Calculated properties

Crystal  Space group  System  Functional  Remark  ΔE_sub [eV]
fcc Cu  -  substitutional bismuth dopant, 1 in 27  hybrid DFT (HSE06)  doubtful: it includes the strain energy of another functional's geometry  1.15
GaMn6Ge  P-6m2  iron replacing manganese (site 2 of 2), 1 in 18  DFT (PBEsol)  doubtful: the cells may be in different spin or electronic states, so their differences needn't come from the stated change  -0.49
Nb5Te4  I4/m  rhodium replacing niobium (12-fold site), 1 in 15  DFT (PBEsol)  -  0.65
chalcopyrite GaCuSe2  I-42d  thallium replacing gallium, 1 in 8  AM05  doubtful: it includes the strain energy of another functional's geometry  1.18
K2TlInO4  P2/m  Cd substituting for Tl, 1 in 6  DFT (PBEsol)  -  0.63
SnInY4C2  P-6m2  silicon replacing indium, 1 in 4  MACE-MPA-0 (machine-learned potential)  -  0.27
marrite (PbAgAsS3)  -  iodine replacing sulfur (3-fold site), 1 in 12  DFT (LDA)  doubtful: it includes the strain energy of another functional's geometry  0.26
AlCu3Ag3  R3m  indium replacing silver (site 3 of 3), 1 in 12  BEEF-vdW  doubtful: it includes the strain energy of another functional's geometry  -0.09
Sn2Ca3O7  Cmc21  nitrogen replacing oxygen (next to 2 Ca and 2 Sn), 1 in 14  SCAN+rVV10  doubtful: it includes the strain energy of another functional's geometry  5.10
D019 SnTi3  -  platinum replacing tin, 1 in 6  DFT (r2SCAN)  -  -0.43
SrLa2S2F4  I4/mmm  Hf substituting for La, 1 in 10  DFT (r2SCAN)  -  3.60
Sc2C  P-3m1  Li substituting for Sc, 1 in 18  vdW-DF  doubtful: it includes the strain energy of another functional's geometry  1.25
low-pressure Mg3BN3  -  titanium replacing magnesium (3-fold site), 1 in 24  DFT (PBEsol)  -  0.15
Ru2Ca2O7  I41/amd  indium replacing ruthenium, 1 in 8  PET-MAD-S 1.6 (machine-learned potential)  -  -0.11
Pt7Al  Fm-3m  Ga substituting for Al, 1 in 4  DFT (r2SCAN)  -  0.93
BiAlPt2Zr2  Fdd2  gold replacing platinum, 1 in 8  TM  doubtful: it includes the strain energy of another functional's geometry  1.93
Al2NiIr2MnTi2  P-4m2  ruthenium replacing iridium (site 1 of 2), 1 in 8  DFT (r2SCAN)  -  0.75
KBO2  R-3c  tin replacing boron, 1 in 12  hybrid DFT (HSE06)  -  5.71
L21 AlPd2Ti  -  scandium replacing titanium, 1 in 8  BEEF-vdW  -  -0.87
IrO2  Pa-3  fluorine replacing oxygen, 1 in 16  SevenNet-l3i5 (machine-learned potential)  -  -0.30
Bi3In4Au3  P3m1  copper replacing gold (next to 3 Au and 4 In), 1 in 9  MACE-MPA-0 (machine-learned potential)  -  0.43
CrB-type MnB  -  beryllium replacing manganese, 1 in 12  DFT (r2SCAN)  -  1.49
hexagonal Ti5Si3  -  carbon replacing silicon, 1 in 12  MS-B86bl  doubtful: it includes the strain energy of another functional's geometry  1.93
ZnPt3Ba2Si4  C222  strontium replacing barium, 1 in 6  hybrid DFT (HSE06)  -  -0.40
Mg2C3  C2/m  silicon replacing carbon (5-fold site), 1 in 36  hybrid DFT (HSE06)  -  2.35
PbO  P63mc  Bi substituting for Pb (site 2 of 2), 1 in 16  DFT (LDA)  -  0.91
stibnite Sb2S3  Pnma  Ir substituting for Sb (3-fold site), 1 in 24  r2SCAN+rVV10+SOC  doubtful: it includes the strain energy of another functional's geometry  0.78
Hf2BiNaO6  R3  nitrogen replacing oxygen (2-fold site), 1 in 18  hybrid DFT (HSE06)  -  5.37
gamma-Ti3O5  C2/c  Cd substituting for Ti (site 1 of 2), 1 in 12  hybrid DFT (HSE06)  doubtful: the cell isn't fully relaxed  3.60
HgAg2SiS4  Pmn21  copper replacing mercury, 1 in 4  DFT (r2SCAN)  -  0.29
CuSc4C2Sb  P-6m2  indium replacing antimony, 1 in 4  DFT (r2SCAN)  -  0.37
Al4GaRhSc  P4/mmm  zinc replacing aluminum, 1 in 16  PET-MAD-S 1.6 (machine-learned potential)  -  0.24